Q: What does PBEsol ΔSCF on r2SCAN+rVV10 geometries give for a surface Ru atom (bonded to 9 Ru, and to C of the adsorbate; 1.2 Å below the adsorbate-free surface's top heavy atom) beside the adsorbed product of the step Pt(MeCp)Me3 → Pt(MeCp)Me2* + Me* on Ru(0001) surface with a 1/4 ML p(2×2) oxygen adlayer in hcp hollow sites (adsorption density 0.99 nm⁻²) (remark: its lab check passed, but had no case like this; the product may have lower forms)?
A: The Ru 3d5/2 BE (vs. E_F, one-point calibration to experiment) is 279.65 eV and the Ru 3d5/2 BE shift from the substrate signal is -0.35 eV.